Calculated properties

r2SCAN+SOC gives a neutral vacancy on the Ga sublattice (VGa) in GaNiCe (space group P-62m, hexagonal) (27-atom cell, μ_i = μ_i(pure element)) (remark: doubtful: it includes the strain energy of another functional's geometry) a ΔE_f of 2.50 eV.
hybrid DFT (HSE06) gives CsFrTeCl6 (space group F-43m, cubic) an atomic volume of 35.1 Å³ per atom.